Simulation summary

r2SCAN run on MgC2 (space group P42/mnm), +1.6% biaxial strain in the (001) plane finished: strong-absorption onset (α = 10 μm⁻¹) = 4.949 eV, R at 589 nm = 13.19 %, RI at 589 nm = 2.140, imaginary part of the refractive index at 589 nm = 0.000, RI at 193 nm = 2.857, imaginary part of the refractive index at 193 nm = 1.904
r2SCAN run on TiSnF6 (space group No. 225) finished: strong-absorption onset (α = 10 μm⁻¹) = 4.470 eV, R at 589 nm = 6.992 %, RI at 589 nm = 1.719, imaginary part of the refractive index at 589 nm = 0.000, RI at 193 nm = 1.165, imaginary part of the refractive index at 193 nm = 1.665
PBEsol run on zircon-type VScO4, -1.2% uniaxial deformation along [001] finished: strong-absorption onset (α = 10 μm⁻¹) = 3.551 eV, R at 589 nm = 19.35 %, RI at 589 nm = 2.571, imaginary part of the refractive index at 589 nm = 0.000, RI at 193 nm = 2.652, imaginary part of the refractive index at 193 nm = 1.745
GW (G0W0@r2SCAN) run on 4H-ZnS, +1% biaxial strain in (11-20), no Poisson relaxation finished: strong-absorption onset (α = 10 μm⁻¹) = 4.685 eV, R at 589 nm = 16.10 %, RI at 589 nm = 2.340, imaginary part of the refractive index at 589 nm = 0.000, RI at 193 nm = 3.043, imaginary part of the refractive index at 193 nm = 1.257; vs observed: unstrained ZnS (phase not stated): refractive index = 2.356 (298 K)
PBEsol run on AlAgBaF6 (space group No. 149), 1.5 GPa finished: strong-absorption onset (α = 10 μm⁻¹) = 6.264 eV, R at 589 nm = 4.599 %, RI at 589 nm = 1.546, imaginary part of the refractive index at 589 nm = 0.000, RI at 193 nm = 1.873, imaginary part of the refractive index at 193 nm = 0.245
evGW@r2SCAN run on BaLi2SiO4 (space group No. 121) finished: strong-absorption onset (α = 10 μm⁻¹) = 8.953 eV, R at 589 nm = 5.942 %, RI at 589 nm = 1.645, imaginary part of the refractive index at 589 nm = 0.000, RI at 193 nm = 1.784, imaginary part of the refractive index at 193 nm = 0.000
r2SCAN0 run on Hg2CdS3 (space group No. 9) finished: strong-absorption onset (α = 10 μm⁻¹) = 2.192 eV, R at 589 nm = 24.45 %, RI at 589 nm = 2.911, imaginary part of the refractive index at 589 nm = 0.341, RI at 193 nm = 2.317, imaginary part of the refractive index at 193 nm = 0.899
DD-PBE0 run on ordered Sr2Ta0.5Nb0.5NO3 (space group No. 38) finished: strong-absorption onset (α = 10 μm⁻¹) = 4.050 eV, R at 589 nm = 18.77 %, RI at 589 nm = 2.495, imaginary part of the refractive index at 589 nm = 0.264, RI at 193 nm = 2.155, imaginary part of the refractive index at 193 nm = 1.264